When vacancy-ordered double perovskite cesium tin(IV) iodide (uniaxially strained by -2% along [001]) is calculated with PBE+D3(BJ), the strain energy Es is 0.395 meV/atom and the uniaxial stress (tension positive) is -0.153 GPa.
When HfGe2TiO8 in Pmm2 (uniaxially strained by +3% along [010]) is calculated with GLLB-SC, the calculated energy gap is 4.03 eV.
When KCu3MnS4 in P-43m is calculated with revPBE, the E_f is -0.49 eV/atom.
We ran PET-OMat-S (machine-learned potential) on InGa3Al2N6 in Cm and found that its modulus of rigidity (Hill average) is 98.99 GPa, its polycrystalline Young's modulus (Hill) is 247.3 GPa, its VRH Poisson's ratio is 0.249, its Vickers hardness HV from an empirical formula is 14.95 GPa, its polycrystalline P-wave velocity is 7.460 km s⁻¹ and its shear sound speed (polycrystalline) is 4.311 km s⁻¹.
When Cu6SnGe in Pmm2 (+2% uniaxial strain along [001]) is calculated with SevenNet-0 (machine-learned potential), the volume is 13.7 Å³/atom.
When ScGa2AlSe6 in R3 is calculated with PBE0, the calculated Eg^dir is 2.338 eV.
When Ga2InAlSb4 in P3m1 is calculated with MACE-MPA-0 (machine-learned potential) (remark: without LO-TO splitting), the highest Γ-point phonon frequency is 281 cm^-1.
We ran TPSS on Cu2AlGaO4 in P-3m1 ((0001) in-plane biaxial strain of -3%, no out-of-plane cell relaxation) and found that its strain energy Es is 24.05 meV/atom and its mean biaxial stress (tension positive) is -11.96 GPa.